First-principles data

- amorphous Al2O3, reaction Al-O + H2S → Al-SH + H-O of one molecule with one Al-O bond, at one 1.88 Å bond picked for a low transition state and for a low product, with the attacked Al bonded to 5 O, and the leaving O to 3 Al at angles of 94° and 131° to the bond, in the product: r2SCAN+rVV10 (remark: a learned potential made the glass; other bonds change too; the attacked bond doesn't fully break) net charge on the attacked Al by Bader partitioning 2.50 e, Bader charge of the leaving oxygen -1.54 e, atoms-in-molecules (AIM) net charge of the molecule's sulfur -0.96 e, Bader charge on the transferred H atom 0.64 e
- HfAl2O5 glass, reaction Al-O + H2O → Al-OH + H-O of one molecule with one Al-O bond, at one 1.75 Å bond picked as typical, with the attacked Al bonded to 4 O, and the leaving O to 1 Al and 2 Hf at angles of 96° and 126° to the bond, before the molecule comes: r2SCAN+rVV10 (remark: a learned potential made the glass) net charge on the attacked Al by Bader partitioning 2.48 e, Bader charge of the leaving oxygen -1.43 e